First-principles data

isolated system of one neutral magnesium atom and one neutral copper atom, for the lowest-energy unrestricted determinant found by scalar-relativistic r2SCAN => S² expectation value at an internuclear distance of 1 Å 0.98, S² expectation value at an internuclear distance of 1.1 Å 0.77, S² expectation value at an internuclear distance of 1.2 Å 0.77, S² expectation value at an internuclear distance of 1.3 Å 0.77, S² expectation value at an internuclear distance of 1.4 Å 0.77, S² expectation value at an internuclear distance of 1.5 Å 0.77
isolated system of one neutral platinum atom and one neutral bismuth atom, for the lowest-energy unrestricted determinant found by scalar-relativistic r2SCAN => S² expectation value at an internuclear distance of 1 Å 0.75, S² expectation value at an internuclear distance of 1.1 Å 0.76, S² expectation value at an internuclear distance of 1.2 Å 0.76, S² expectation value at an internuclear distance of 1.3 Å 3.76, S² expectation value at an internuclear distance of 1.4 Å 3.76, S² expectation value at an internuclear distance of 1.5 Å 0.76
isolated system of one neutral magnesium atom and one neutral yttrium atom, for the lowest-energy unrestricted determinant found by scalar-relativistic r2SCAN => S² expectation value at an internuclear distance of 3 Å 1.39
an isolated pair of neutral Se and Mo atoms, lowest electronic state found, spin-unrestricted by scalar-relativistic r2SCAN => S² expectation value at an internuclear distance of 0.7 Å 0.00, S² expectation value at an internuclear distance of 0.8 Å 0.00, S² expectation value at an internuclear distance of 0.9 Å 0.00, S² expectation value at an internuclear distance of 1 Å 0.00, S² expectation value at an internuclear distance of 1.1 Å 0.00, S² expectation value at an internuclear distance of 1.2 Å 0.41
isolated system of one neutral arsenic atom and one neutral palladium atom, for the lowest-energy unrestricted determinant found by scalar-relativistic r2SCAN => S² expectation value at an internuclear distance of 2.2 Å 3.76
isolated system of one neutral boron atom and one neutral copper atom, for the lowest-energy unrestricted determinant found by scalar-relativistic r2SCAN => S² expectation value at an internuclear distance of 1.4 Å 2.02, S² expectation value at an internuclear distance of 1.5 Å 0.00, S² expectation value at an internuclear distance of 1.6 Å 0.00
an isolated pair of neutral Ni and Mo atoms, lowest electronic state found, spin-unrestricted by scalar-relativistic r2SCAN => S² expectation value at an internuclear distance of 2 Å 6.29, S² expectation value at an internuclear distance of 2.2 Å 6.73
isolated system of one neutral phosphorus atom and one neutral chromium atom, for the lowest-energy unrestricted determinant found by scalar-relativistic r2SCAN => S² expectation value at an internuclear distance of 0.5 Å 0.76, S² expectation value at an internuclear distance of 0.6 Å 1.02, S² expectation value at an internuclear distance of 0.7 Å 1.46, S² expectation value at an internuclear distance of 0.8 Å 3.76, S² expectation value at an internuclear distance of 0.9 Å 3.76, S² expectation value at an internuclear distance of 1 Å 0.78
an isolated pair of neutral Mg and Fe atoms, lowest electronic state found, spin-unrestricted by scalar-relativistic r2SCAN => S² expectation value at an internuclear distance of 0.45 Å 0.00, S² expectation value at an internuclear distance of 0.5 Å 0.00, S² expectation value at an internuclear distance of 0.6 Å 0.00, S² expectation value at an internuclear distance of 0.7 Å 0.00, S² expectation value at an internuclear distance of 0.8 Å 0.00, S² expectation value at an internuclear distance of 0.9 Å 0.00
isolated system of one neutral silicon atom and one neutral tungsten atom, for the lowest-energy unrestricted determinant found by scalar-relativistic r2SCAN => S² expectation value at an internuclear distance of 2 Å 2.02, S² expectation value at an internuclear distance of 2.2 Å 6.17
isolated system of one neutral niobium atom and one neutral tantalum atom, for the lowest-energy unrestricted determinant found by scalar-relativistic r2SCAN => S² expectation value at an internuclear distance of 0.8 Å 0.00, S² expectation value at an internuclear distance of 0.9 Å 0.00, S² expectation value at an internuclear distance of 1 Å 0.00, S² expectation value at an internuclear distance of 1.1 Å 0.00, S² expectation value at an internuclear distance of 1.2 Å 0.00, S² expectation value at an internuclear distance of 1.3 Å 0.00
an isolated pair of neutral Mg and Mo atoms, lowest electronic state found, spin-unrestricted by scalar-relativistic r2SCAN => S² expectation value at an internuclear distance of 0.2 Å 2.25, S² expectation value at an internuclear distance of 0.25 Å 0.00, S² expectation value at an internuclear distance of 0.3 Å 0.00, S² expectation value at an internuclear distance of 0.35 Å 0.00, S² expectation value at an internuclear distance of 0.4 Å 0.00, S² expectation value at an internuclear distance of 0.45 Å 2.01